DFT results

GGA-PBE run on ordered MoAs0.5P0.5 [Pmn2_1], (100) slab, 9.9 Å slab finished: density of states N(E) averaged over approximately EF ± 0.2 eV = 0.657 states/eV per atom
HSE06 hybrid DFT run on Tl2O [R-3m], atomically thin sheet, 2-layer stack finished: theoretical band gap = 1.27 eV
r2SCAN+rVV10 run on ordered AlP0.5As0.25Sb0.25 [Cm], (010) slab, 4.1 Å slab finished: electron affinity (EA) = 3.67 eV
r2SCAN meta-GGA run on Ta4CN [P2_1/m] finished: average volume per atom = 13.6 Å³ per atom
RPBE run on Sr3CaZn2W2O12 [P1] (remark: doubtful: it includes the strain energy of another functional's geometry) finished: enthalpy of formation = -2.21 eV atom⁻¹
WC run on ordered NbAs0.5P0.5 [Imm2], (100) slab, 6.8 Å slab finished: density of states N(E) averaged over approximately EF ± 0.2 eV = 0.658 states/eV per atom
EAM (force field) run on L10 AgAu [P4/mmm] finished: average volume per atom = 16.8 Å³ per atom
GGA-PBE run on PdPtGe2 [Pmn21], (100) surface, 5.5 Å film finished: density of states N(E) averaged over approximately EF ± 0.2 eV = 0.472 states/eV per atom